DFT results

InIrZrMg (F-43m, cubic), +3% biaxial strain in the (001) plane | DFT (r2SCAN) (remark: without LO-TO splitting) | highest-frequency Γ mode without LO–TO splitting 287 cm-1
GaTi<sub>6</sub>Sb (Pm-3, cubic) | LAK | E<sub>f</sub> -0.30 eV/atom
ordered Ga<sub>0.8</sub>Al<sub>0.2</sub>As (I-4, tetragonal) | GFN1-xTB (tight binding) | θ<sub>D</sub> from the mean sound velocity 273.2 K
TaTlF<sub>6</sub> (R-3, rhombohedral) | DFT (PBEsol) | wavenumber of the lowest-lying optical phonon at the Brillouin zone centre (negative if imaginary) 10.23 cm-1 | direction-averaged optical dielectric constant 1.973 | directionally averaged long-wavelength refractive index 1.405 | birefringence n<sub>∥</sub> − n<sub>⊥</sub> relative to the optic axis 0.000
Nb<sub>2</sub>TaC<sub>3</sub> (P4/nmm, tetragonal) | DFT-LDA (remark: doubtful: it includes the strain energy of another functional's geometry) | E<sub>f</sub> -0.67 eV/atom
SnHgAg<sub>2</sub>Se<sub>3</sub>S (Cm, monoclinic) | hybrid DFT (HSE06) | effective mass of electrons 0.08 m₀
Ga<sub>4</sub>SiGe<sub>3</sub>O<sub>14</sub> (R-3m, rhombohedral), on the lattice of In4SiGe3O14 | DFT (r2SCAN) | mean nearest-neighbour (NN) spacing 1.922 Å | mean radius of the first coordination shell around the gallium site 2.281 Å
Mo<sub>3</sub>TaN<sub>4</sub> (P-3m1, trigonal) | DFT-LDA | atomic volume 9.9 Å³/atom
ordered Mg<sub>0.75</sub>Hg<sub>0.25</sub>Se (P-43m, cubic) | DFT-LDA (remark: without LO-TO splitting) | highest-frequency Γ mode without LO–TO splitting 302 cm-1
ordered Sn<sub>0.75</sub>Ge<sub>0.25</sub>O<sub>2</sub> (P-4m2, tetragonal), +1% biaxial strain in the (110) plane | G0W0+BSE | 589 nm refractive index with excitonic contributions included 1.981
wurtzite ZnSe (P63mc), at 3 GPa | DFT (PBEsol) | G<sub>VRH</sub> 27.41 GPa | VRH Young's modulus 73.63 GPa | elastic constant C<sub>11</sub> 116.6 GPa | elastic constant C<sub>12</sub> 64.05 GPa | elastic constant C<sub>13</sub> 50.56 GPa [observed: ZnSe (F-43m) at ambient pressure: shear modulus = 29 GPa (polycrystal, 298 K); ZnSe (cubic, F-43m) at ambient pressure: Young's modulus = 67.2 GPa]
LuRb<sub>2</sub>SbTe<sub>4</sub> (P2/m, monoclinic) | DFT (PBEsol) | atomic volume 35.7 Å³/atom
In<sub>2</sub>CuLiTe<sub>4</sub> (I-42m, tetragonal) | PET-OMat-S (machine-learned potential) | B<sub>0</sub> 32 GPa
Na3LiSr2O4 (Cm), +2% biaxial strain in the (100) plane, other dimensions held | DFT (r2SCAN) | E(ε) − E(0) 5.935 meV per atom | avg. in-plane stress (+ = tension) 3.123 GPa
CdZnMg<sub>2</sub>Te<sub>4</sub> (Pm, monoclinic) | hybrid DFT (HSE06) | calculated E<sub>g</sub> (direct) 2.382 eV
GaAg<sub>3</sub> (Pm-3m, cubic) | DFT (r2SCAN) | E<sub>f</sub> 0.03 eV/atom
Ga<sub>2</sub>Zr<sub>3</sub>Nb (Fmm2, orthorhombic) | TASK | calculated energy gap 0.00 eV
Ni<sub>3</sub>C (R-3c, rhombohedral) | PET-OMAD-S (machine-learned potential) | wavenumber of the lowest-lying optical phonon at the Brillouin zone centre (negative if imaginary) 140.5 cm-1
ZnMgSi<sub>2</sub>P<sub>4</sub> (Cm, monoclinic) | DFT-LDA | E<sub>f</sub> -0.31 eV/atom
wolframite-type MgWO4 (P2/c) | DFT (PBEsol) | θ<sub>D</sub> from the mean sound velocity 465.2 K
Cd<sub>3</sub>Be<sub>2</sub>SSe<sub>4</sub> (Imm2, orthorhombic) | DFT (PBEsol) | static relative permittivity 10.0
TiZrHfTeO<sub>5</sub> (P1, triclinic) | rVV10 (remark: without LO-TO splitting) | highest-frequency Γ mode without LO–TO splitting 625 cm-1
SrAlLaIn (P4mm) | LAK | atomic volume 31.8 Å³/atom
TiW<sub>3</sub>Se<sub>4</sub>Te<sub>4</sub> (Pmm2, orthorhombic) | rVV10 (remark: without LO-TO splitting) | highest-frequency Γ mode without LO–TO splitting 278 cm-1
Zn<sub>2</sub>IrSr (R3m, rhombohedral) | SevenNet-l3i5 (machine-learned potential) | wavenumber of the lowest-lying optical phonon at the Brillouin zone centre (negative if imaginary) 58.57 cm-1
Hg<sub>2</sub>Cd<sub>2</sub>MgTe<sub>5</sub> (R3m, rhombohedral), +2% biaxial strain in the (0001) plane | DFT (r2SCAN) | E(ε) − E(0) 6.178 meV per atom | avg. in-plane stress (+ = tension) 1.379 GPa
AgNCO (Cmcm, orthorhombic), +1.6% biaxial strain in the (010) plane | rVV10 | wavenumber of the lowest-lying optical phonon at the Brillouin zone centre (negative if imaginary) 26.57 cm-1
PdSi (P2<sub>1</sub>3, cubic) | DFT (PBEsol) | density 7.978 g/cc | mean nearest-neighbour (NN) spacing 2.556 Å | lattice parameter along the a axis 4.820 Å | mean distance between the silicon site and the 13 closest atoms 2.764 Å [observed: PdSi (Pnma): density = 7.69 g/cm³]
ZnCdMg<sub>2</sub>S<sub>4</sub> (Cm, monoclinic) | hybrid DFT (HSE06) | calculated E<sub>g</sub> (direct) 3.402 eV | harmonic mean of the directional hole effective masses 0.599 m₀ | G<sub>VRH</sub> 22.22 GPa | VRH Young's modulus 59.57 GPa | Poisson's ratio ν<sub>H</sub> in the Hill approximation 0.340 | polycrystalline P-wave velocity 5.318 km/s
Cu<sub>2</sub>MgGeSe<sub>3</sub>Te (Cm, monoclinic), on the lattice of MgCu2SiSe3Te | DFT (r2SCAN) | wavenumber of the lowest-lying optical phonon at the Brillouin zone centre (negative if imaginary) 51.85 cm-1
Mg3V2O8 (Cmce) | r²SCAN+D3(BJ) | calculated energy gap 3.72 eV [observed: optical gap = 3.85 eV (fundamental absorption boundary, optical absorption)]
Al<sub>3</sub>BN<sub>2</sub>P<sub>2</sub> (P-4m2, tetragonal) | PET-OMAD-S (machine-learned potential) | atomic volume 12.8 Å³/atom